Computed values

1. Mo (space group Im-3m), cleavage along a (100) plane doped with Te at Mo sites, Te coverage 2.52 atoms nm⁻² or 1 per 4 primitive 1×1 cells, no net cell charge, cleavage through a 1.58 Å interlayer gap: r²SCAN+rVV10 on r²SCAN geometries (remark: the same calculation in r2SCAN missed its lab check; r2SCAN probably overstates the clean faces' magnetism) change in the relaxed work of separation per Te atom (its segregation energy from the crystal to the new surface, negative if it embrittles) -3.65 eV, relative change in the relaxed work of separation (from the pure crystal's) -19.6 %